First-principles data

monoclinic Ga$_{2}$B$_{2}$AsBi$_{3}$ (space group C2); vdW-DF3-opt2; electronic density of states near the Fermi level (within about 0.2 eV): 0.034 states/eV per atom
ZrSe (space group P4/nmm); WC; electronic density of states near the Fermi level (within about 0.2 eV): 0.645 states/eV per atom
Nb4C3N (space group Cmmm); r2SCAN+SOC; electronic density of states near the Fermi level (within about 0.2 eV): 0.273 states/eV per atom
Al3InSe4 (space group Pm-3m), -0.8% uniaxial strain along [110]; LDA (remark: doubtful); electronic density of states near the Fermi level (within about 0.2 eV): 0.494 states/eV per atom
tetragonal Ni$_{5}$InP (space group P4/mmm); HSE06; electronic density of states near the Fermi level (within about 0.2 eV): 0.149 states/eV per atom
orthorhombic RuPtGeSi (space group Pmc2$_{1}$); r2SCAN; electronic density of states near the Fermi level (within about 0.2 eV): 0.083 states/eV per atom
cubic W$_{3}$Hg (space group Pm$\bar{3}$n), constrained to the Ta$_{3}$Hg lattice; HISS; electronic density of states near the Fermi level (within about 0.2 eV): 0.203 states/eV per atom
MoSi2-type Ti$_{2}$Pd, biaxially strained by +1.5% in the (110) plane, cell otherwise fixed; vdW-DF3-opt2; electronic density of states near the Fermi level (within about 0.2 eV): 0.666 states/eV per atom; mean Fermi velocity ⟨v$_{F}$⟩: 3.934 10⁵ m/s; strain energy E$_{s}$: 7.235 meV per atom; ⟨σ$_{∥}$⟩ (tension positive): 4.694 GPa
orthorhombic MgPt$_{2}$Ni (space group Cmmm), +6.75% shear deformation between [010] and [100]; PBEsol; electronic density of states near the Fermi level (within about 0.2 eV): 0.978 states/eV per atom; mean Fermi velocity ⟨v$_{F}$⟩: 3.553 10⁵ m/s; largest local spin magnetic moment μ$_{spin}$: 0.000 μB; strain energy E$_{s}$: 21.96 meV per atom; shear stress τ: 7.522 GPa
tetragonal CaCo$_{2}$Si$_{2}$ (space group I4/mmm), under biaxial strain of +2.4% in the (001) plane; r2SCAN; electronic density of states near the Fermi level (within about 0.2 eV): 0.446 states/eV per atom; strain energy E$_{s}$: 14.35 meV per atom; ⟨σ$_{∥}$⟩ (tension positive): 6.244 GPa
tetragonal Al$_{2}$Pd$_{3}$Zn (space group P4/mmm), constrained to the Mg$_{2}$Pd$_{3}$Zn lattice; r2SCAN+SOC; electronic density of states near the Fermi level (within about 0.2 eV): 0.408 states/eV per atom
tetragonal Mo$_{5}$NbRh$_{2}$ (space group P$\bar{4}$m2), constrained to the Ta$_{5}$NbRh$_{2}$ lattice; HSE06; electronic density of states near the Fermi level (within about 0.2 eV): 0.991 states/eV per atom
orthorhombic Si$_{2}$Ge$_{3}$C (space group Imm2), biaxially strained by +1% in the (001) plane, cell otherwise fixed; SCAN; electronic density of states near the Fermi level (within about 0.2 eV): 0.026 states/eV per atom
C49 HfSi$_{2}$, pressure: 4 GPa; AM05; electronic density of states near the Fermi level (within about 0.2 eV): 0.212 states/eV per atom
rhombohedral Hf$_{2}$GaC (space group R$\bar{3}$m), constrained to the Ti$_{2}$GaC lattice; r2SCAN+rVV10; electronic density of states near the Fermi level (within about 0.2 eV): 0.290 states/eV per atom; mean Fermi velocity ⟨v$_{F}$⟩: 6.227 10⁵ m/s
tetragonal EuSb2O4I (space group P4/mmm, No. 123); r2SCAN; electronic density of states near the Fermi level (within about 0.2 eV): 0.389 states/eV per atom; spin polarization ratio near the Fermi energy: 71.81 %; largest local spin magnetic moment μ$_{spin}$: 6.128 μB
orthorhombic AgCu$_{5}$Sn$_{2}$ (space group Amm2); PBEsol (remark: doubtful); electronic density of states near the Fermi level (within about 0.2 eV): 0.284 states/eV per atom
trigonal Fe$_{2}$Ga$_{3}$ (space group P$\bar{3}$m1); HSE06; electronic density of states near the Fermi level (within about 0.2 eV): 0.193 states/eV per atom; spin polarization ratio near the Fermi energy: -5.31 %; largest local spin magnetic moment μ$_{spin}$: 2.843 μB
tetragonal AuCu$_{3}$Hg$_{4}$ (space group P4/mmm); WC; electronic density of states near the Fermi level (within about 0.2 eV): 0.270 states/eV per atom
hexagonal WCuSe$_{2}$ (space group P6$_{3}$mc); PBEsol+SOC; electronic density of states near the Fermi level (within about 0.2 eV): 0.399 states/eV per atom
orthorhombic Zr$_{2}$AuB$_{2}$ (space group Cmmm); HISS; electronic density of states near the Fermi level (within about 0.2 eV): 0.394 states/eV per atom
tetragonal Ca$_{2}$AgCd (space group P4/mmm); PBEsol; electronic density of states near the Fermi level (within about 0.2 eV): 0.782 states/eV per atom; modulus of rigidity (Hill average): 18.47 GPa; isotropic Young's modulus in the Voigt–Reuss–Hill (VRH) scheme: 47.85 GPa; second-order elastic constant C$_{11}$: 66.42 GPa; second-order elastic constant C$_{12}$: 18.07 GPa; second-order elastic constant C$_{13}$: 32.17 GPa
BaSrPt2Ge6 (space group Amm2), -0.5% uniaxial strain along [001]; r2SCAN+SOC; electronic density of states near the Fermi level (within about 0.2 eV): 0.307 states/eV per atom; strain energy E$_{s}$: 0.176 meV per atom; longitudinal stress in uniaxial tension (+) or compression (−): -0.551 GPa
tetragonal LaRuCuB$_{2}$ (space group I$\bar{4}$m2); mBEEF; electronic density of states near the Fermi level (within about 0.2 eV): 0.400 states/eV per atom